Simulation summary

AlAs₄In₃ in P4̄3m, No. 215, Ti_{Al}, ordered alloy / DD-RSH-CAM / distance from the Ti atom to its nearest neighbour, As (charge +1): 2.47 Å / displacement of the Ti atom from the lattice site (charge +1): 0.01 Å / distance from the Ti atom to its nearest neighbour, As (charge 0): 2.55 Å / displacement of the Ti atom from the lattice site (charge 0): 0.01 Å